{"compound": "InTe", "space_group": "Fm-3m", "method": "r²SCANh", "zone-center TO phonon frequency [cm^-1]": 80.9}
{"compound": "HgTe", "space_group": "F-43m", "method": "LAK", "zone-center TO phonon frequency [cm^-1]": 83.3, "observed": "zone-centre TO phonon = 116 cm⁻¹"}
{"compound": "delafossite copper(I) chromite", "method": "revPBE", "remark": "the highest polar mode's", "zone-center TO phonon frequency [cm^-1]": 627}
{"compound": "NaCl-type calcium monoselenide", "method": "PBE+D3", "zone-center TO phonon frequency [cm^-1]": 186, "observed": "zone-centre TO phonon = 168 cm⁻¹"}
{"compound": "orthorhombic YFO", "method": "RPBE", "remark": "the highest polar mode's", "zone-center TO phonon frequency [cm^-1]": 499}
{"compound": "rocksalt europium monosulfide", "method": "HSEsol", "zone-center TO phonon frequency [cm^-1]": 179, "observed": "zone-centre TO phonon = 178.4 cm⁻¹ (cubic, IR measurement)"}
{"compound": "ferroelectric sodium nitrite", "method": "r²SCANh", "remark": "the highest polar mode's", "zone-center TO phonon frequency [cm^-1]": 1404}
{"compound": "muriate of potash (KCl)", "method": "PET-MAD, harmonic, on a structure that the potential relaxed and DFT didn't", "zone-center TO phonon frequency [cm^-1]": 147, "observed": "zone-centre TO phonon = 142 cm⁻¹ (infrared reflectivity oscillator fit)"}
{"compound": "cubic CABB", "method": "BLYP", "remark": "the highest polar mode's", "zone-center TO phonon frequency [cm^-1]": 112}
{"compound": "delafossite CuGaO2", "space_group": "R-3m", "method": "r²SCAN+D4", "remark": "the highest polar mode's", "zone-center TO phonon frequency [cm^-1]": 630}
{"compound": "zinc-blende InAs", "space_group": "F-43m", "method": "vdW-DF3-opt2", "zone-center TO phonon frequency [cm^-1]": 204, "observed": "zone-centre TO phonon = 210 cm⁻¹ (infrared reflection band edges)"}
{"compound": "zircon-type holmium orthophosphate", "method": "DFT-HSE06", "remark": "the highest polar mode's", "zone-center TO phonon frequency [cm^-1]": 1076}
{"compound": "rhombohedral chromium(III) bromide", "method": "DFT-r2SCAN", "remark": "the highest polar mode's", "zone-center TO phonon frequency [cm^-1]": 302}
{"compound": "orthorhombic antimony(III) selenide", "space_group": "#62", "method": "r²SCAN+D3", "remark": "the highest polar mode's", "zone-center TO phonon frequency [cm^-1]": 232}
{"compound": "rocksalt silver(I) bromide", "method": "r²SCAN+rVV10", "zone-center TO phonon frequency [cm^-1]": 91.7, "observed": "zone-centre TO phonon = 80 cm⁻¹ (infrared reflectivity oscillator fit)"}
{"compound": "TmTe", "space_group": "Fm-3m", "method": "PET-OMat, harmonic, on a structure that the potential relaxed and DFT didn't", "zone-center TO phonon frequency [cm^-1]": 145, "observed": "zone-centre TO phonon = 115 cm⁻¹ (IR reflectivity)"}
{"compound": "HgCr2S4", "space_group": "Fd-3m", "method": "DFT (LDA)", "remark": "the highest polar mode's", "zone-center TO phonon frequency [cm^-1]": 372}
{"compound": "CsCl-type TlI", "space_group": "Pm-3m", "method": "vdW-DF-cx", "zone-center TO phonon frequency [cm^-1]": 38.3, "observed": "zone-centre TO phonon = 52 cm⁻¹ (CsCl type)"}
{"compound": "rubidium hexafluorozirconate (Rb2ZrF6)", "space_group": "#164", "method": "B3LYP", "remark": "the highest polar mode's", "zone-center TO phonon frequency [cm^-1]": 488}
{"compound": "gallium(III) phosphide (GaP)", "method": "DFT (LDA)", "zone-center TO phonon frequency [cm^-1]": 365, "observed": "zone-centre TO phonon = 366 cm⁻¹ (zincblende, 298 K)"}
{"compound": "gamma-cuprous bromide", "method": "r²SCAN0", "zone-center TO phonon frequency [cm^-1]": 133, "observed": "zone-centre TO phonon = 125 cm⁻¹ (zincblende)"}
{"compound": "zinc-blende GaSb", "space_group": "F-43m", "method": "optB88-vdW", "zone-center TO phonon frequency [cm^-1]": 210, "observed": "zone-centre TO phonon = 224 cm⁻¹ (sphalerite, 298 K)"}
{"compound": "calcia (CaO)", "method": "rVV10", "zone-center TO phonon frequency [cm^-1]": 276, "observed": "zone-centre TO phonon = 295 cm⁻¹"}
{"compound": "alpha-beryllia", "method": "PBE+D3", "remark": "the highest polar mode's", "zone-center TO phonon frequency [cm^-1]": 732, "observed": "zone-centre TO phonon = 722 cm⁻¹ (wurtzite, E1, Raman spectroscopy)"}